When Cu at the Hf position in hafnon (HfSiO4) (charge 0, spin 3/2, about Cs symmetry, nucleus: O with 1 Si at 1.63 Å, 1 Cu at 1.99 Å and 1 Hf at 2.14 Å, 1.99 Å from the atom with the most spin, mean of 2 alike) is calculated with HSE06 (remark: a lower, rearranged state exists; the ground state is unsure), the isotropic ¹⁷O hyperfine coupling a is -19.7 MHz, the axial ¹⁷O hyperfine coupling b (A∥ = a + 2b) is -14.2 MHz, the quadrupole coupling eQVzz/h of ¹⁷O is 5.59 MHz, the field-gradient asymmetry η is 0.59, the net spin on the atom (in its Voronoi cell) is 0.239 electrons and the net s spin on the atom (in its PAW sphere) is 0.009 electrons. We ran PBE0-D3(BJ)//ωB97X-D3(BJ) on the reactant complex of the gas-phase ligand exchange Sc(Me-amd)Cp2 + AlH3 → ScHCp2 + AlH2(Me-amd) (singlet; Me-amd: N,N'-dimethylacetamidinate) (remark: not checked against measurements) and found that its enthalpy at 298 K relative to the separated reactants is -104.4 kJ/mol. We ran LAK with a full core hole on r²SCAN geometries on an O atom (neighbours Ga at 1.88 Å (which has 4 O), Zn at 1.99 Å (4 O), Zn at 2.00 Å (4 O), Zn at 2.08 Å (5 O)) in Ga-Zn-O in the amorphous phase (Ga:Zn at. ratio 1:5) (quenched sample no. 5, free of defects, convolved with a 1 eV broadening function, energies calibrated on the observed peak of ZnO) (remark: such values missed their lab check; a learned potential made the glass) and found that its onset of the O K-edge absorption (where the cross-section reaches 0.25 Mb) is 532.66 eV, its centroid of the O K-edge absorption (over 528 to 548 eV) is 538.67 eV, its peak energy of the O K-edge absorption (1st of 3 peaks) is 535.1 eV, its peak energy of the O K-edge absorption (2nd of 3 peaks) is 537.5 eV and its peak energy of the O K-edge absorption (3rd of 3 peaks) is 543.9 eV. We ran BEEF-vdW on rev-vdW-DF2 geometries on an ordered monolayer of the amine C10H6F17N (R-NH2 → RNH2*, R = 1H,1H,2H,2H-perfluorodecyl) on pristine (100) face of TiN (coverage 3.74 molecules nm⁻², 2 per surface cell) (remark: not checked against measurements) and found that its reaction energy per molecule (from the uncoated surface and the gas, negative if favourable) is -1.45 eV and its work function of the uncoated surface is 3.14 eV. When an F atom (bonded to C; F-C 1.34 Å; one of 6 alike) of intact adsorbed octafluorocyclobutane on bare AlN(10-10) (coverage 1.08 per nm²) is calculated with r²SCAN on r²SCAN+rVV10 geometries, the Bader charge of F (ground state) is -0.65 e and the range of the initial-state F 1s shifts over the like atoms (highest less lowest) is 0.18 eV. When SiCl3CH3 on Co(0001) is calculated with optB88-vdW//rev-vdW-DF2 (remark: the same calculation in rev-vdW-DF2 missed its lab check on binding energies), the harmonic free energy of adsorption at 10 Pa (200 °C) is 0.61 eV, the harmonic free energy of adsorption at 10 Pa (300 °C) is 0.84 eV and the harmonic free energy of adsorption at 10 Pa (400 °C) is 1.08 eV. When an O atom (neighbours Ga at 1.83 Å (which has 4 O), Ga at 1.84 Å (4 O), Ga at 1.91 Å (4 O)) in Ga-Zn-O in the amorphous phase (Ga:Zn at. ratio 5:1) (quenched sample no. 5, free of defects, convolved with a 1 eV broadening function, energies calibrated on the observed peak of ZnO) is calculated with LAK with a full core hole on r²SCAN geometries (remark: not checked against measurements; a learned potential made the glass), the peak cross-section of the O K-edge absorption (1st of 2 peaks) is 0.91 Mb and the peak cross-section of the O K-edge absorption (2nd of 2 peaks) is 1.20 Mb. When N on O's site next to interstitial H in θ-Al2O3 (C2/m) (charge 0, at a 3-fold site of O, Cs symmetry, local vibrational mode: the highest of 2, mainly a stretch of N-H) is calculated with r²SCAN, the harmonic wavenumber is 3550 cm-1, the harmonic wavenumber (D in place of the defect's H) is 2587 cm-1 and the harmonic wavenumber (¹⁵N in place of ¹⁴N at the defect's N) is 3543 cm-1. When an O atom (bonded to 1 In and 2 Ga; 3.31 Å from the defect) at an O vacancy (charge +2; the missing O was bonded to 1 Ga and 2 Zn; nearest metals Ga at 2.2 Å, Zn at 2.4 Å, Zn at 2.6 Å, Ga at 3.2 Å and Ga at 3.5 Å) in a-In–Ga–Zn–O with cation ratio In:Ga:Zn = 1:4:1 is calculated with r²SCAN (remark: such values missed their lab check; a learned potential made the glass; includes a lasting rearrangement of the glass), the quadrupole coupling C_Q of ¹⁷O is 5.98 MHz and the field-gradient asymmetry η is 0.26. When an O vacancy in the near-interface region of SiO2 on strained Si0.5Ge0.5(001) (matched to Si) (0.9 Å into the Si0.5Ge0.5 from interface 1, total charge 0, reaction: among the atoms of Si-Si + NH3, a step that breaks N-H and forms Si-H) is calculated with r²SCAN+rVV10 (remark: one path at one site in one model; not checked against measurements), the energy of the initial state relative to the neutral site alone and NH3 in the gas is -0.58 eV and the energy of the final state relative to the neutral site alone and NH3 in the gas is -1.00 eV. We ran HSE06 on an H interstitial near the HfO2/GaAs(110) interface (1.7 Å into the amorphous HfO2 from interface 2, the lower (110) face of GaAs against HfO2, bonded to 1 O at charge +1, bonded to 1 Ga + 1 Hf at charge -1) (remark: one site in one model; its depth differs with its charge) and found that its net spin moment (charge state -1) is 0.00 μB, its length of the H atom's shortest bond, to Ga (charge state -1) is 1.837 Å and its intrinsic atomic orbital (IAO) charge of the H atom (charge state -1) is -0.23 e. We ran HSE06 on r²SCAN geometries on Si-site Be impurity at the Lomer edge dislocation with C core in SiC (No. 216) (Burgers vector 1/2⟨110⟩, line along ⟨110⟩, glide plane (001), core structure: 5/7 ring, one defect per 12.3 Å of line) (remark: the same calculation in r2SCAN missed its lab check in Si; the crystal between the cell's cores is strongly sheared) and found that its binding energy to the dislocation (positive if they attract, Fermi level 0.34 eV above the valence band) is 2.06 eV and its binding energy to the dislocation (positive if they attract, Fermi level 2.18 eV above the valence band) is 0.93 eV. When the reaction Mo(PhEt)2* → Mo(PhEt)* + PhEt* on Mo(321) precovered with 7.8 H per nm² (1.67 nm² cell, PhEt: ethylbenzene) is calculated with harmonic transition-state theory on r²SCAN+rVV10//rev-vdW-DF2 (remark: the same calculation in rev-vdW-DF2 missed its lab check on clean surfaces' barriers; an adsorbate's ring lies on the surface, and has nearly left its metal; DFT didn't follow the whole path; may be too fast, as any rise to the separated fragments isn't counted), the log10 of the forward rate constant in s⁻¹ (200 °C) is 7.7, the log10 of the forward rate constant in s⁻¹ (300 °C) is 8.7 and the log10 of the forward rate constant in s⁻¹ (400 °C) is 9.4. When an O atom (bonded to Si and Ge of the surface) of reacted RuO4 (split into O2Ru (on Ge and Si), O (on Ge and Si) and O (on Si)) on Cl-terminated Si0.5Ge0.5(100)-(2×1) (one Cl per dimer atom) (areal coverage of 0.82 per square nanometer) is calculated with r²SCAN ΔSCF on r²SCAN+rVV10 geometries (remark: its lab check passed, but had no case like this; one random arrangement of the alloy; other products may be lower), the core-level O 1s binding energy (from the vacuum level of the adsorbate-free surface, calibrated to one measured line) is 536.58 eV. We ran PBEsol on the Ruddlesden-Popper phase Sr4Hf3O10 (epitaxial (001) film, +2% in-plane biaxial strain, P21/c symmetry) (remark: not checked against measurements; the Ruddlesden-Popper cell can't hold tilts that may lower it) and found that its lowest zone-center optical phonon (34-atom cell, no LO-TO splitting) is 52 cm-1 and its highest zone-center optical phonon (34-atom cell, no LO-TO splitting) is 776 cm-1. We ran PBE0-D3(BJ) on r²SCAN+rVV10 geometries on the reaction Si-C + H2S → Si-SH + H-C of one molecule with one Si-C bond in amorphous SiOCN with 11% H (modelled as Si40O40N18C10H14) (at one 1.88 Å bond picked as typical, with the attacked Si bonded to 2 O, 1 N and 1 C, and the leaving C to 4 Si at angles of 105°, 111° and 122° to the bond) (remark: the glass is a bond-switching model) and found that its calculated gap of the cell at Γ (before the molecule comes) is 6.67 eV, its calculated gap of the cell at Γ (with the molecule beside it, before it reacts) is 6.51 eV, its calculated gap of the cell at Γ (at the transition state) is 5.02 eV and its calculated gap of the cell at Γ (in the product) is 6.33 eV. When the band of the Si-Cl stretch of Cl bonded to Si (one mode per cell) at the reacting site after the step Si-H* + HfCl4 → Si-Cl* + HfHCl3 on H–Si(100)(2×1) with one Si–H bond per dimer atom (supercell cross-section 1.2 nm²) is calculated with PBEsol (remark: the product may have lower forms), the harmonic wavenumber is 515 cm-1. We ran PBE0-D3(BJ)//ωB97X-D3(BJ) on gaseous Mo(N(CH3)2)Br3 (remark: the singlet is spin-contaminated, so the true gap may be twice this) and found that its energy of the singlet relative to the triplet is 29.6 kJ/mol. When the reaction 9 Ni2Al3(s) + Ni(PF3)4(g) → 4 AlF3(s) + 19 NiAl(s) + 4 AlP(s) is calculated with r²SCAN+rVV10//rev-vdW-DF2 (remark: this method missed its lab check, putting depositions too far uphill), the electronic reaction energy is -24.06 eV, the reaction free energy with each gas at 1 bar (200 °C) is -22.79 eV, the reaction free energy with each gas at 1 bar (300 °C) is -22.53 eV and the reaction free energy with each gas at 1 bar (400 °C) is -22.26 eV. When perovskite BaTiO3 with 1 In_Ti and 1 Nb_Ti substitutions in 8 formula units (lowest-energy arrangement identified, zero stress, space group Cm (No. 8)) is calculated with PBEsol (remark: not checked against measurements), the lowest zone-center optical phonon (40-atom cell, no LO-TO splitting) is 90 cm-1 and the highest zone-center optical phonon (40-atom cell, no LO-TO splitting) is 802 cm-1. When gaseous CH3Br (name: bromomethane) is calculated with G0W0@ωB97X-D3(BJ)//ωB97X-D3(BJ) (remark: not checked against measurements), the binding energy of occupied level 4 (counted from the highest, with levels of like energy grouped) is 22.1 eV and the binding energy of occupied level 5 (counted from the highest, with levels of like energy grouped) is 25.6 eV. When Cd migration by the vacancy mechanism in WC (P-6m2) (on C's site, paired with a vacancy of C) is calculated with PBEsol on r²SCAN geometries (remark: not checked against measurements; the host rearranges differently round the pair and the lone vacancy), the solute-vacancy binding energy (positive if they attract) is 0.59 eV. We ran r²SCAN+rVV10 on Ti on W's site in free-standing monolayer WSe2 (2H) under 2% biaxial tension (remark: such values missed their lab check) and found that its transition level above valence band (-1/-2) is 1.54 eV, its transition level below conduction band (-1/-2) is -0.09 eV and its transition level relative to the vacuum level (-1/-2) is -3.89 eV. We ran LAK on r²SCAN geometries on an In atom (bonded to 7 O; 3.68 Å from the defect) at an O vacancy holding two H (charge 0; as two H on metals; the missing O was bonded to 1 In and 2 Ga; nearest metals Ga at 1.9 Å, Ga at 2.0 Å, In at 2.5 Å, In at 3.1 Å and In at 3.3 Å) in In-Ga-O in the amorphous phase (In:Ga at. ratio 2:1) (remark: such values missed their lab check, which had only other elements; a learned potential made the glass) and found that its quadrupole coupling C_Q of ¹¹⁵In is 165 MHz.